Simulation summary

Within PET-MAD-S 1.6 (machine-learned potential), N2 V3 Zn1 (P6₃/mmc, no. 194) is found to have a B_0 of 175 GPa.
Within r2SCAN, V2Al5Fe (Cmmm) is found to have a density of states N(E) averaged over approximately E_F ± 0.2 eV of 0.284 states/eV per atom, a spin polarisation of the electronic states near the Fermi level of -78.29 % and a largest on-site spin moment of 2.848 μ_B.
fluorite-type PtAl2 (Fm-3m) (+1% uniaxial strain along [111]) was studied in PBEsol, where its density of states N(E) averaged over approximately E_F ± 0.2 eV equals 0.394 states/eV per atom, its Fermi velocity averaged over the Fermi surface equals 9.933 10⁵ m/s, its strain energy equals 0.827 meV/atom and its stress along the uniaxial loading direction (positive for tension) equals 1.433 GPa.
Within r2SCAN, Cu3 Sn1 (P6₃/mmc, no. 194) is found to have an enthalpy of formation of 0.0 eV atom⁻¹. As measured, Cu3 Sn1 (orthorhombic Cu3Ti type, Pmmn) has a formation enthalpy of -32.8 kJ/mol.